{"compound": "RaBaBi", "space_group": "I4/mmm", "method": "DFT-r2SCAN", "magnetic moment per atom [Bohr magnetons per atom]": 0.00}
{"compound": "ScAgBe4", "space_group": "Cmmm", "method": "DFT-r2SCAN", "magnetic moment per atom [Bohr magnetons per atom]": 0.00}
{"compound": "K2ZrS3", "space_group": "C2/c", "method": "r2SCAN+rVV10", "magnetic moment per atom [Bohr magnetons per atom]": 0.00}
{"compound": "PdZr₂Se₂S₄", "space_group": "C2/m", "method": "r2SCAN+rVV10", "magnetic moment per atom [Bohr magnetons per atom]": 0.00}
{"compound": "SrPtP", "space_group": "I4₁md", "method": "DFT-r2SCAN", "magnetic moment per atom [Bohr magnetons per atom]": 0.00}
{"compound": "manganese(II) bromide", "space_group": "P3̄m1", "method": "r2SCAN+U+rVV10", "magnetic moment per atom [Bohr magnetons per atom]": 0.00}
{"compound": "BeThN₂", "space_group": "Cmc2₁", "method": "r2SCAN+rVV10", "magnetic moment per atom [Bohr magnetons per atom]": 0.00}
{"compound": "Mg6AuPb2", "space_group": "P-62m", "method": "DFT-r2SCAN", "magnetic moment per atom [Bohr magnetons per atom]": 0.00}
{"compound": "BiZrO₃(IO₃)", "space_group": "P2₁/c", "method": "r2SCAN+rVV10", "magnetic moment per atom [Bohr magnetons per atom]": 0.00}
{"compound": "GaThN", "space_group": "Cmcm", "method": "r2SCAN+rVV10", "magnetic moment per atom [Bohr magnetons per atom]": 0.00}
{"compound": "Cr₃Pt", "space_group": "Pm3̄n", "method": "BEEF-vdW", "magnetic moment per atom [Bohr magnetons per atom]": 0.00}
{"compound": "Ba₃Sr₂Ge₃", "space_group": "P1", "method": "DFT-r2SCAN", "magnetic moment per atom [Bohr magnetons per atom]": 0.00}
{"compound": "La₂AcCd", "space_group": "P4/mmm", "method": "r2SCAN+rVV10", "magnetic moment per atom [Bohr magnetons per atom]": 0.00}
{"compound": "CaB₂C₆", "space_group": "Amm2", "method": "DFT-r2SCAN", "magnetic moment per atom [Bohr magnetons per atom]": 0.00}
{"compound": "CsUNbO₆", "space_group": "P2₁/c", "method": "DFT-r2SCAN", "magnetic moment per atom [Bohr magnetons per atom]": 0.00}
{"compound": "CaSnF₅", "space_group": "P1̄", "method": "r2SCAN+rVV10", "magnetic moment per atom [Bohr magnetons per atom]": 0.00}
{"compound": "Ba₃Zn₂As₄", "space_group": "C2/m", "method": "DFT-r2SCAN", "magnetic moment per atom [Bohr magnetons per atom]": 0.00}
{"compound": "CuAu-type NaBi", "method": "vdW-DF-cx", "magnetic moment per atom [Bohr magnetons per atom]": 0.00}
{"compound": "ordered ZnGeAs₁.₅P₀.₅", "space_group": "Fmm2", "method": "r2SCAN+D4", "magnetic moment per atom [Bohr magnetons per atom]": 0.00}
{"compound": "Ca4Cd3Bi", "space_group": "P4/mmm", "method": "DFT-PBE", "magnetic moment per atom [Bohr magnetons per atom]": 0.00}
{"compound": "CuAlSi2P4", "space_group": "I-4", "method": "DFT-r2SCAN", "magnetic moment per atom [Bohr magnetons per atom]": 0.00}
{"compound": "CeAsN", "space_group": "P4/nmm", "method": "DFT-r2SCAN", "magnetic moment per atom [Bohr magnetons per atom]": 0.00}
{"compound": "tricalcium tungstate", "space_group": "R3", "method": "DFT-PBEsol", "magnetic moment per atom [Bohr magnetons per atom]": 0.00}
{"compound": "RbSbSeS", "space_group": "Cc", "method": "r2SCAN+rVV10", "magnetic moment per atom [Bohr magnetons per atom]": 0.00}